intermetallic SrMgAu<sub>2</sub>Ga<sub>2</sub>(10-10) (P-3m1, #164) (half a layer of SrMg termination above AuGa) was studied in r2SCAN meta-GGA, where its WF equals 3.27 eV.